Calculated properties

- Nb$_{2}$Ru$_{5}$Co (Pmmm): PET-OMat-S (machine-learned potential) arithmetic mean of the Voigt and Reuss shear moduli 112.9 GPa, VRH-averaged elastic modulus E 294.1 GPa, ν (Hill average) 0.303, polycrystalline longitudinal sound velocity 6.079 km/s, shear sound speed (polycrystalline) 3.232 km/s, θ$_{D}$^el 441.9 K
- Sc$_{5}$RhNi$_{4}$ (P4/mmm): SevenNet-l3i5 (machine-learned potential) arithmetic mean of the Voigt and Reuss shear moduli 32.88 GPa, VRH-averaged elastic modulus E 89.96 GPa, single-crystal elastic constant C11 163.0 GPa, single-crystal elastic constant C12 89.92 GPa, single-crystal elastic constant C13 89.44 GPa, single-crystal elastic constant C33 159.6 GPa